At the SCAN level, YSeH in P-6m2 shows an onset of strong absorption (10 per μm) of 3.342 eV, a reflectance at 589 nm of 26.13 %, a refractive index at 589 nm of 3.091, an extinction coefficient at 589 nm of 0.001, a refractive index at 193 nm of 1.906 and an extinction coefficient at 193 nm of 2.338. At the DD-r²SCANH level, montroydite (HgO) (uniaxial [010] strain of -2.4%, laterally clamped) shows an onset of strong absorption (10 per μm) of 3.527 eV, a reflectance at 589 nm of 17.98 %, a refractive index at 589 nm of 2.472, an extinction coefficient at 589 nm of 0.000, a refractive index at 193 nm of 2.211 and an extinction coefficient at 193 nm of 1.306. Measurements on unstrained HgO (Pnma) find a refractive index of 2.5 (293 K). According to PBEsol, LiCuPb2Cl6 in R3 has an onset of strong absorption (10 per μm) of 3.014 eV, a reflectance at 589 nm of 16.73 %, a refractive index at 589 nm of 2.384, an extinction coefficient at 589 nm of 0.000, a refractive index at 193 nm of 1.763 and an extinction coefficient at 193 nm of 1.373. At the SOGGA level, ordered CdPbSe0.5Te1.5 in Amm2 shows an onset of strong absorption (10 per μm) of 1.657 eV, a reflectance at 589 nm of 37.76 %, a refractive index at 589 nm of 3.670, an extinction coefficient at 589 nm of 1.332, a refractive index at 193 nm of 1.177 and an extinction coefficient at 193 nm of 1.808. At the sX-LDA level, CaPbAl2O5 in Cm shows an onset of strong absorption (10 per μm) of 3.595 eV, a reflectance at 589 nm of 14.74 %, a refractive index at 589 nm of 2.246, an extinction coefficient at 589 nm of 0.000, a refractive index at 193 nm of 2.369 and an extinction coefficient at 193 nm of 1.012. At the HSE06 level, InGa6P4Sb3 in Cm (+1.5% axial strain in the [010] direction) shows an onset of strong absorption (10 per μm) of 2.253 eV, a reflectance at 589 nm of 35.45 %, a refractive index at 589 nm of 3.907, an extinction coefficient at 589 nm of 0.364, a refractive index at 193 nm of 1.343 and an extinction coefficient at 193 nm of 2.805. At the HSE06+D3(BJ) level, TeSe3O8 in Pm (-1% uniaxial strain along [010]) shows an onset of strong absorption (10 per μm) of 5.189 eV, a reflectance at 589 nm of 12.47 %, a refractive index at 589 nm of 2.092, an extinction coefficient at 589 nm of 0.000, a refractive index at 193 nm of 2.524 and an extinction coefficient at 193 nm of 1.242. According to r2SCAN, CaSnO3 in P4/mbm has an onset of strong absorption (10 per μm) of 4.485 eV, a reflectance at 589 nm of 11.00 %, a refractive index at 589 nm of 1.992, an extinction coefficient at 589 nm of 0.000, a refractive index at 193 nm of 2.438 and an extinction coefficient at 193 nm of 0.459. According to r²SCAN+rVV10, HgSnSeTe in P6_3mc (P = 1.5 GPa) has an onset of strong absorption (10 per μm) of 1.482 eV, a reflectance at 589 nm of 37.38 %, a refractive index at 589 nm of 3.735, an extinction coefficient at 589 nm of 1.199, a refractive index at 193 nm of 1.334 and an extinction coefficient at 193 nm of 2.072. According to MN12-SX, ScBiO4 in Cmmm (ε_biax = +0.5% in the (010) plane) has an onset of strong absorption (10 per μm) of 3.401 eV, a reflectance at 589 nm of 14.92 %, a refractive index at 589 nm of 2.259, an extinction coefficient at 589 nm of 0.001, a refractive index at 193 nm of 2.197 and an extinction coefficient at 193 nm of 0.517. At the HSE06 level, thortveitite-type Sc2Ge2O7 in C2/m (at 3 GPa) shows an onset of strong absorption (10 per μm) of 7.016 eV, a reflectance at 589 nm of 7.884 %, a refractive index at 589 nm of 1.781, an extinction coefficient at 589 nm of 0.000, a refractive index at 193 nm of 2.157 and an extinction coefficient at 193 nm of 0.001. Measurements on Sc2Ge2O7 (C2/m) at ambient pressure find a refractive index of 1.847. According to r2SCAN, AuTlI4 in C2/m (P = 2 GPa) has an onset of strong absorption (10 per μm) of 1.181 eV, a reflectance at 589 nm of 29.09 %, a refractive index at 589 nm of 1.992, an extinction coefficient at 589 nm of 1.511, a refractive index at 193 nm of 1.442 and an extinction coefficient at 193 nm of 1.617. At the r2SCAN level, Ruddlesden-Popper Ba2ZrO4 in I4/mmm (+2% uniaxial strain along [001]) shows an onset of strong absorption (10 per μm) of 4.634 eV, a reflectance at 589 nm of 12.71 %, a refractive index at 589 nm of 2.108, an extinction coefficient at 589 nm of 0.000, a refractive index at 193 nm of 2.321 and an extinction coefficient at 193 nm of 1.034. According to mTASK, Sr4Ga6O12S in I-43m has an onset of strong absorption (10 per μm) of 6.531 eV, a reflectance at 589 nm of 4.822 %, a refractive index at 589 nm of 1.563, an extinction coefficient at 589 nm of 0.000, a refractive index at 193 nm of 1.854 and an extinction coefficient at 193 nm of 0.138. According to HSE06, SrGeP2O8 in C2/m has an onset of strong absorption (10 per μm) of 7.615 eV, a reflectance at 589 nm of 5.853 %, a refractive index at 589 nm of 1.638, an extinction coefficient at 589 nm of 0.000, a refractive index at 193 nm of 1.802 and an extinction coefficient at 193 nm of 0.000. At the HSE06 level, FrRbK2Cl4 in P2/m shows an onset of strong absorption (10 per μm) of 6.976 eV, a reflectance at 589 nm of 4.707 %, a refractive index at 589 nm of 1.554, an extinction coefficient at 589 nm of 0.000, a refractive index at 193 nm of 1.811 and an extinction coefficient at 193 nm of 0.089.